Calculated properties

r2SCAN run on chalcopyrite-type CuPN2, Nb_Cu, 1 in 10 finished: substitution energy = 3.03 eV
r2SCAN run on CuHg2BS4 (I-4), Ag_Hg (site 1 of 2), 1 in 8 finished: calculated largest gap near E_F = 0.558 eV, calculated E_LUMO − E_HOMO = 0.000 eV
PET-OMAD-S+D3(BJ) (machine-learned potential) run on ordered Mg0.4Hg0.6S0.8Se0.2 (I-4m2) finished: V/N = 24.1 Å^3/atom
r2SCAN run on MgHfN2 (R-3m) finished: bulk modulus B = 203 GPa